Computed values

Within r²SCAN, melilite-type Ba$_{2}$ZnGe$_{2}$O$_{7}$ (partner: Ag(111), face: (0 0 1)) is found to have a r2SCAN work of adhesion to Ag(111) of 0.10 J/m².

zinc titanium nitride (space group No. 156) (partner: Ag(111), face: (1 1 0)) was studied in r²SCAN, where its r2SCAN work of adhesion to Ag(111) equals 0.80 J/m², its wetting ratio with the silver (111) surface calculated using the r²SCAN meta-GGA equals 0.44 and its specific interfacial energy in contact with silver (111) using the r2SCAN functional equals 1.63 J/m².

Within r²SCAN, ZnBe$_{3}$Te$_{4}$ (space group No. 215) is found to have a r2SCAN work of adhesion to Ag(111) of 0.45 J/m² and a wetting ratio with the silver (111) surface calculated using the r²SCAN meta-GGA of 0.25.

Within r²SCAN, TaNbO$_{4}$ (space group No. 80) (partner: Ag(111)) is found to have a r2SCAN work of adhesion to Ag(111) of 0.27 J/m².